Calculated properties

Q: What does DFT (r2SCAN) give for an ordered alloy with As substituting for 1 of 8 P atoms in InP (indium phosphide) (F-43m) (electrically neutral F-43m cell of In8P7As, shear loading along [11-2] on (111), fully relaxed apart from the imposed shear)?
A: The volumetric strain at a shear strain of 42% is -6.2 % and the volumetric strain at a shear strain of 45.5% is -7.7 %.

Task: estimate the DFT (r2SCAN) result for intermetallic Ru2Al3 (I4/mmm) (Os2Al3 prototype, fully relaxed shear in the (010)[100] slip system) (remark: past the first instability in r2SCAN).
Answer: volumetric strain at a shear strain of 24.5% 5.0 %, volumetric strain at a shear strain of 28% 6.3 %, volumetric strain at a shear strain of 31.5% 7.8 %, volumetric strain at a shear strain of 32.4% 8.2 %, volumetric strain at a shear strain of 33.2% 8.5 % and volumetric strain at a shear strain of 34.1% 9.0 %

Task: estimate the DFT (r2SCAN) result for BAs (F-43m) (in compression along [111], other stresses relaxed).
Answer: dilatation ΔV/V_0 at an applied compressive strain of 0.8% -0.7 %, dilatation ΔV/V_0 at an applied compressive strain of 2% -1.6 %, dilatation ΔV/V_0 at an applied compressive strain of 4% -3.2 %, dilatation ΔV/V_0 at an applied compressive strain of 6% -4.6 %, dilatation ΔV/V_0 at an applied compressive strain of 8% -6.1 % and dilatation ΔV/V_0 at an applied compressive strain of 10% -7.5 %

Task: estimate the DFT (r2SCAN) result for an ordered alloy with F substituting for 1 of 8 N atoms in TiN (titanium nitride) (Fm-3m) (neutral Ti8N7F cell of symmetry Fm-3m, in tension along [100], other stresses relaxed).
Answer: volume change at 15% tensile strain 9.3 % and volume change at 17.5% tensile strain 10.9 %

Q: What does DFT (r2SCAN) give for ZrN (zirconium nitride) (Fm-3m) (tensile loading in the [110] direction, uniaxial stress state)?
A: The volume change at 1% tensile strain is 0.5 %, the volume change at 2.5% tensile strain is 1.1 %, the volume change at 5% tensile strain is 2.3 %, the volume change at 7.5% tensile strain is 3.5 %, the volume change at 10% tensile strain is 4.8 % and the volume change at 12.5% tensile strain is 6.2 %.

Q: What does DFT (r2SCAN) give for intermetallic Al3Sc (Pm-3m) (L12 structure, P = 4 GPa held constant, [111] uniaxial tension, other stresses relaxed, stress and strain zeroed at the hydrostatic state) (remark: past the first instability in r2SCAN)?
A: The volume change at 17.5% tensile strain is 13.8 %, the volume change at 20% tensile strain is 15.9 %, the volume change at 22.5% tensile strain is 18.0 %, the volume change at 25% tensile strain is 20.2 %, the volume change at 27.5% tensile strain is 22.5 % and the volume change at 30% tensile strain is 24.8 %.

Q: What does DFT (r2SCAN) give for ZrO2 (P42/nmc) (tetragonal structure, in tension along [100], other stresses relaxed) (remark: past the first instability in r2SCAN)?
A: The volume change at 17.5% tensile strain is 12.4 %, the volume change at 20% tensile strain is 15.7 %, the volume change at 22.5% tensile strain is 18.7 %, the volume change at 25% tensile strain is 21.3 %, the volume change at 27.5% tensile strain is 23.6 % and the volume change at 30% tensile strain is 25.9 %.

Task: estimate the DFT (r2SCAN) result for ZnTe (zinc telluride) (F-43m) (fully relaxed (111)[1-10] shear deformation).
Answer: volumetric strain at a shear strain of 42% -5.0 % and volumetric strain at a shear strain of 45.5% -5.7 %

Task: estimate the r2SCAN+rVV10 result for Sb2Te3 (R-3m) (tetradymite structure, in tension along [10-10], other stresses relaxed) (remark: past the first instability in r2SCAN+rVV10).
Answer: volume change at 20% tensile strain 1.2 %, volume change at 22.5% tensile strain 1.3 %, volume change at 23.5% tensile strain 1.7 %, volume change at 25% tensile strain 2.2 % and volume change at 27.5% tensile strain 3.4 %

Task: estimate the DFT (r2SCAN) result for Ti5Si3 (P63/mcm) (Mn5Si3-type structure, in tension along [10-10], other stresses relaxed).
Answer: volume change at 15% tensile strain 8.5 % and volume change at 17.5% tensile strain 9.8 %

Task: estimate the DFT (r2SCAN) result for HfB2 (P6/mmm) (AlB2-type structure, in shear on (0001) along [2-1-10], other stresses relaxed).
Answer: volumetric strain at a shear strain of 1.4% 0.0 %, volumetric strain at a shear strain of 3.5% 0.2 %, volumetric strain at a shear strain of 7% 0.6 %, volumetric strain at a shear strain of 10.5% 1.3 %, volumetric strain at a shear strain of 14% 2.3 % and volumetric strain at a shear strain of 17.5% 3.5 %

Q: What does DFT (r2SCAN) give for an ordered alloy with Zn substituting for 1 of 16 Ge atoms in Ge (Fd-3m) (electrically neutral F-43m cell of Ge15Zn, shear loading along [11-2] on (111), fully relaxed apart from the imposed shear)?
A: The volumetric strain at a shear strain of 21% is -0.8 %, the volumetric strain at a shear strain of 24.5% is -1.2 %, the volumetric strain at a shear strain of 28% is -1.7 %, the volumetric strain at a shear strain of 31.5% is -2.3 %, the volumetric strain at a shear strain of 35% is -2.8 % and the volumetric strain at a shear strain of 38.5% is -3.5 %.